1. AlCu in P2$_{1}$/m, #11, (010) slab, 6.0 Å thin film: PET-OMAD-S (machine-learned potential) (remark: doubtful) surface energy σ 1.4 J m⁻²
2. Be$_{2}$HgZn$_{3}$S$_{6}$ in C2, #5, (100) slab, 5.6 Å thin film: HSE06 surface energy σ 0.5 J m⁻²
3. MgYCu2 in Fm-3m, (110) surface, 11.6 Å film: r²SCAN surface energy σ 1.1 J m⁻²
4. LiMoOsAl in F$\bar{4}$3m, #216, (110) slab, 8.5 Å thin film: HSEsol (remark: doubtful: it includes the strain energy of another functional's geometry) surface energy σ 2.7 J m⁻²
5. Ni$_{4}$Zn$_{3}$Ge in I4/mmm, #139, (100) slab, 3.8 Å thin film: r²SCAN surface energy σ 1.6 J m⁻²
6. CdZn$_{3}$Se$_{2}$Te$_{2}$ in P3m1, #156, (11$\bar{2}$0) slab, 4.2 Å thin film: PBEsol surface energy σ 0.2 J m⁻²
7. Ti$_{3}$Nb$_{2}$Ru$_{5}$ in P4/mmm, #123, (101) slab, 9.0 Å thin film: HSE06 (remark: doubtful: it includes the strain energy of another functional's geometry) surface energy σ 3.0 J m⁻²
8. Hf$_{2}$TlC MAX phase, (10$\bar{1}$0) slab, 14.3 Å thin film: MS-PBEl (remark: doubtful: it includes the strain energy of another functional's geometry) surface energy σ 2.3 J m⁻²
9. FeCo$_{4}$Ga$_{5}$ in P4/mmm, #123, (110) slab, 8.0 Å thin film: PBEsol surface energy σ 1.7 J m⁻²
10. TaCrN in P31m, #157, (10$\bar{1}$0) slab, 13.1 Å thin film: r²SCAN+rVV10 (remark: doubtful: it includes the strain energy of another functional's geometry) surface energy σ 2.6 J m⁻²
11. ZnInAsTe in R3m, #160, (11$\bar{2}$0) slab, 6.4 Å thin film: PET-OMat-S (machine-learned potential) surface energy σ 0.4 J m⁻²
12. Ni$_{4}$Cu$_{4}$Zn in I4/mmm, #139, (001) slab, 5.3 Å thin film: PBEsol surface energy σ 2.2 J m⁻²